## Ga3Rh4Cr (space group #166)
r2SCAN meta-GGA results
Drude plasma frequency: 1.89 eV
r.m.s. Fermi speed: 2.21 ×10⁵ m/s
interconnect figure of merit ρλ: 34.3 ×10⁻¹⁶ Ω m²
minimum plasma frequency: 1.32 eV
largest principal plasma frequency: 2.12 eV
product of bulk resistivity and mean free path (ρ0λ) along the optimal axis: 27.7 ×10⁻¹⁶ Ω m²